* Li6MgPd12 (space group R-3, no. 148): r²SCAN+rVV10 B0 112 GPa